Formula	Space group	Theory	Remark	Energy of mixing from In3Al3P5Bi and In3Ga3P5Bi in the Cm structure [meV/atom]
In3AlGa2P5Bi	#8	r²SCAN+SOC	doubtful: it includes the strain energy of another functional's geometry	-10.56
In3Al2GaP5Bi	Cm	optB86b-vdW	doubtful: it includes the strain energy of another functional's geometry	1.474